Task: estimate the r2SCAN result for YCo2Ga3 (P6/mmm).
Answer: formation energy -0.41 eV/atom

Task: estimate the r2SCAN result for orthorhombic barium disilicide.
Answer: formation energy -0.45 eV/atom
Measurements on it find a formation enthalpy of -36.6 kcal/mol, or -0.529 eV/atom (298 K).

Q: What does r2SCAN give for MgCoZn (P4_122)?
A: The formation energy is -0.08 eV/atom.

Task: estimate the r2SCANh result for wurtsalt ZnZrN2 (P3m1).
Answer: formation energy -1.15 eV/atom

Task: estimate the r2SCAN result for Co9Si4B2 (I-42m).
Answer: formation energy -0.34 eV/atom

Q: What does r2SCAN+rVV10 give for LiAlSnS4 (I-4)?
A: The formation energy is -1.02 eV/atom.

Q: What does r2SCAN give for Hf3Nb2Ga3 (P6_3/mcm)?
A: The formation energy is -0.54 eV/atom.

Task: estimate the r2SCAN+rVV10 result for Ca2SnGe2 (P4/mbm).
Answer: formation energy -0.64 eV/atom

Task: estimate the r2SCAN result for TiFeP (Pnma).
Answer: formation energy -0.99 eV/atom

Q: What does r2SCAN+rVV10 give for delafossite silver indium oxide?
A: The formation energy is -1.27 eV/atom.

Q: What does r2SCAN+U give for Sr3RuO6 (R-3)?
A: The formation energy is -2.27 eV/atom.

Task: estimate the r2SCAN result for Zn5TeSe4 (I-4m2).
Answer: formation energy -0.78 eV/atom